Computed values

Nb8AsP7 (space group Cmm2, #35), under biaxial strain of +1.6% in the (010) plane
functional: DFT (r2SCAN)
a-axis lattice constant: 6.809 Å
cell length b: 6.637 Å
cell parameter along the c axis: 11.66 Å
volumetric mass density: 6.521 g/cc
nearest-neighbor distance averaged over all atoms: 2.560 Å
distance from phosphorus to the closest atom in its first coordination shell: 2.549 Å

HfNH (space group F-43m)
functional: DFT (PBEsol)
min. optical phonon freq. at Γ (imag. as negative): 382.4 cm⁻¹

Cd2Sn2As2BiSb (space group C2), at 2 GPa
functional: HISS
computed direct band gap: 0.362 eV

AuNiHf2 (space group P4mm, #99)
functional: SevenNet-0 (machine-learned potential)
bulk modulus: 169 GPa

MoGaO4F (space group P4/nmm, #129), at p = 12 GPa
functional: DFT (r2SCAN)
V/N: 11.9 Å³/atom

Sc3Se2SF3 (space group R32, #155)
functional: DFT (PBEsol)
remark: without LO-TO splitting
maximum zone-center phonon frequency (no LO-TO splitting): 384 cm⁻¹

La4ZnIn (space group P4/mmm)
functional: PET-MAD-S 1.6 (machine-learned potential)
bulk modulus: 22 GPa

PdLaSiN (space group P4/nmm, #129)
functional: hybrid DFT (HSE06)
remark: without LO-TO splitting
maximum zone-center phonon frequency (no LO-TO splitting): 818 cm⁻¹

Ta8Al (space group I4/mmm), +0.5% biaxial strain in the (001) plane
functional: DFT (r2SCAN)
remark: without LO-TO splitting
maximum zone-center phonon frequency (no LO-TO splitting): 305 cm⁻¹

Ni2Zr2Y (space group I4/mmm, #139)
functional: N12
density of states N(E) averaged over approximately E_F ± 0.2 eV: 0.897 states/eV per atom

Ga3InP2As2 (space group P-4m2, #115)
functional: DFT (LDA)
V/N: 22.3 Å³/atom

PtSb2 (space group Pnnm)
functional: LDA (VWN)
density of states N(E) averaged over approximately E_F ± 0.2 eV: 0.254 states/eV per atom

Au4S4I3Br (space group P1)
functional: PET-MAD-S 1.6+D3(BJ) (machine-learned potential)
transverse acoustic velocity v_T in polycrystalline form: 1.342 km/s
Debye temperature from elastic wave velocities: 146.6 K

Ruddlesden-Popper ZrBa2O4 (space group I4/mmm, #139), uniaxially strained by +1% along [100]
functional: DFT (PBEsol)
min. optical phonon freq. at Γ (imag. as negative): 75.73 cm⁻¹

LaAuZn2Al (space group Imm2)
functional: DFT (PBEsol)
ΔE_f: -0.52 eV/atom

TiAl4O8 (space group C2/m, #12)
functional: DFT (PBEsol)
remark: doubtful
CBM effective mass: 1.89 m₀